Simulation summary

| compound | symmetry | system | functional | remark | result |
|---|---|---|---|---|---|
| Si(100)-(2×1) surface with every surface dimer terminated by one Cl per atom | - | etch step (*Ge)SiCl3 + Cl(g) → *Ge• + SiCl4(g) (Cl• breaking the last Si-Ge back bond, from the Si side; once the site has reacted with 2 Cl2; Ge in place of three of the site's Si neighbours), 1.18 nm² surface cell | HSE06-D3(BJ)//r²SCAN+rVV10 | this method missed its lab check on barriers; a lower path may exist; includes the strain of a crowded layer; semilocal DFT tends to lower or remove radicals' barriers | activation barrier (from the adsorbed state) 0.66 eV |
| amorphous InGaZnO4 | - | O atom (bonded to 1 In, 1 Ga and 1 Zn; 3.14 Å from the defect) at an O vacancy (charge 0; the missing O was bonded to 1 In, 1 Ga and 1 Zn; nearest metals Zn at 1.6 Å, Ga at 1.9 Å, In at 1.9 Å, Ga at 2.6 Å and Ga at 3.0 Å) | r2SCAN | such values missed their lab check; a learned potential made the glass | quadrupole coupling C_Q of ¹⁷O 5.54 MHz; field-gradient asymmetry η 0.22 |
| cubic AsGa | - | point defect Ti_i, most favourable atomic arrangement for each defect charge | HSE06 | - | isotropic principal value of the elastic dipole (positive if it expands the crystal) (charge +1, Fermi level at the valence band top) 5.6 eV |
| In-Ga-Zn oxide (amorphous, 4:1:1 metal atomic ratio) | - | Ga atom (bonded to 4 O; 3.68 Å from the defect) at interstitial H (charge -1; as a hydroxyl; nearest metals Zn at 2.5 Å, In at 2.8 Å, In at 2.8 Å, Ga at 3.0 Å and Ga at 3.1 Å) | r2SCAN | such values missed their lab check; a learned potential made the glass; it may ionize in a larger cell; metals trap two of the electrons, and in HSE06 such forms are almost never as stable as charge +1 | quadrupole coupling C_Q of ⁷¹Ga 22.5 MHz; field-gradient asymmetry η 0.21 |
| surface reaction chd(ads) → cyclo[CH2CHCHCHCHCH](ads) + H(ads) on Rh(111) | - | chd: 1,3-cyclohexadiene | RPBE//rev-vdW-DF2 | not checked against measurements | reaction energy (each species adsorbed separately) -0.45 eV |
| Ga-doped SiGe (F-43m, 2.2×10²⁰ cm⁻³, 0.926% of Ge sites substituted) | - | neutral dopants arranged periodically in an ordered alloy, fixed undoped r2SCAN cell, without spin-orbit interaction | TASK on r²SCAN geometries | not checked against measurements | dopant scattering potential for holes (rms matrix element times cell volume, between states 0.38 Å⁻¹ apart and 0.14 eV from the band edge) 98 eV Å³ |
| β-N4Si3 | - | point defect As_N, at the N site with 3 Si neighbors (average distance 1.74 Å), spin moment 1 μB in the -1 charge state and 0 μB in the -2 charge state, with the -1 charge state in a metastable structure | HSE06 | one charge is never the lowest (negative U) | transition level above valence band (-1/-2) 3.55 eV; transition level below conduction band (-1/-2) 2.22 eV |
| alpha-quartz SiO2 | P3221 | Hf on Si's site next to interstitial H, net spin 1 μB at charge 0 and 0 μB at charge -1, in a metastable form at charge 0 | r²SCAN + one-dimensional multiphonon theory with HSE06 coupling | one charge is never the lowest (negative U); one vibration describes it poorly; other routes probably dominate; depends on where the coupling is taken; such values missed their lab check badly, and real capture can be far faster | direct multiphonon capture cross-section at 300 K (hole capture at charge -1) 1.7e-15 cm² |
| In-Ga-Zn oxide (amorphous, 5:1:3 metal atomic ratio) | - | O atom (bonded to 1 Ga and 2 Zn; 3.02 Å from the defect) at an O vacancy holding one H (charge +1; as H on metal; the missing O was bonded to 1 Ga and 2 Zn; nearest metals Ga at 1.9 Å, Zn at 2.0 Å, Zn at 2.3 Å, In at 3.0 Å and Ga at 3.4 Å) | r2SCAN | such values missed their lab check; a learned potential made the glass | quadrupole coupling C_Q of ¹⁷O 5.45 MHz; field-gradient asymmetry η 0.40 |
| monoclinic HfO2(-111) hydroxylated to 2.3 bridged and 2.3 terminal OH groups/nm² | - | surface O atom (bonded to 3 Hf, and to Hf of the adsorbate; 1.0 Å below the adsorbate-free surface's top heavy atom) beside the adsorbed product of the step (O)2Hf(C5H5)(NMe2)* + H2O → (O)2Hf(C5H5)(OH)* + HNMe2 (earlier: HfCp(NMe2)3 binds at O-H and loses NMe2 as HNMe2, then the grafted group loses NMe2 as HNMe2 to another O-H), areal coverage of 0.76 per square nanometer | r²SCAN ΔSCF on r²SCAN+rVV10 geometries | its lab check passed, but had no case like this; the product may have lower forms | core-level O 1s binding energy (from the vacuum level of the adsorbate-free surface, calibrated to one measured line) 535.40 eV; core-level O 1s binding-energy shift (relative to the substrate's own line) 0.19 eV; initial-state part of the O 1s shift (relative to the substrate's own line) 0.22 eV; final-state (screening) part of the O 1s shift (relative to the substrate's own line) -0.03 eV |
| Al(C2H5)3Br(a) → Al(C2H5)3(a) + Br(a) on Al3Sc(111)-Al/Sc | - | - | harmonic transition-state theory on optB88-vdW//rev-vdW-DF2 | the same calculation in rev-vdW-DF2 missed its lab check on barriers; no saddle was found on the path | log10 of the forward rate constant in s⁻¹ (200 °C) 12.4; log10 of the forward rate constant in s⁻¹ (300 °C) 12.5; log10 of the forward rate constant in s⁻¹ (400 °C) 12.6; log10 of the backward rate constant in s⁻¹ (300 °C, per site at unit coverages) 9.8 |
| clean RuAl(110) | - | C atom (in C14H17Ru; bonded to 3 C and Ru; one of 2 alike) of reacted Ru(EtCp)2 (split into C14H17Ru (on Al and Ru) and H (on Ru)), areal coverage of 1.00 per square nanometer | RPBE ΔSCF on r²SCAN+rVV10 geometries | its lab check passed, but had no case like this; other products may be lower | core-level C 1s binding energy (from the Fermi level, calibrated to one measured line) 284.67 eV |
| outward hopping of atomic H at the Pt(111) facet | - | neglecting tunneling effects, 2.1 hydrogen atoms per square nanometer, reaching the best surface site from the best buried site no deeper than 2.15 Å | rev-vdW-DF2 + harmonic transition-state theory | - | log10 of the rate constant in s⁻¹ (200 °C) 12.9; log10 of the rate constant in s⁻¹ (300 °C) 13.0; log10 of the rate constant in s⁻¹ (400 °C) 13.1 |
| In-Ga-Zn oxide (amorphous, 1:3:2 metal atomic ratio) | - | O atom (bonded to 2 Ga and 1 Zn; 3.90 Å from the defect) at interstitial H (charge +1; as a hydroxyl; nearest metals Zn at 2.4 Å, Zn at 2.5 Å, Ga at 2.6 Å, Zn at 2.7 Å and In at 2.7 Å) | r2SCAN | not checked against measurements; a learned potential made the glass; without the cell's charged background, about 0.2 eV higher per unit of positive charge; with the core hole its sign may differ | initial-state O 1s binding-energy shift (relative to its element's mean in the defect-free film) -0.40 eV; initial-state O 1s binding-energy shift (relative to the same atom without the defect) 0.07 eV |
| CN* dissociation to C* and N* on the Ni/Si termination of NiSi(111) | - | - | harmonic transition-state theory on optB88-vdW//rev-vdW-DF2 | the same calculation in rev-vdW-DF2 missed its lab check on barriers; the surface itself rearranges | log10 of the backward rate constant in s⁻¹ (300 °C, per site at unit coverages) 0.4 |
| Ru(CO) adsorbed on Ru(0001) with a precoverage of 9.8 CO nm⁻² | - | surface cell area 1.02 nm² | RPBE//rev-vdW-DF2 | the same calculation in rev-vdW-DF2 missed its lab check on clean surfaces; an adsorbed state may be short-lived | formation energy (against Ru(s), CH4(g), H2O(g) and H2(g)) 4.07 eV; change in adsorption energy from the clean surface (positive if weaker) 1.55 eV |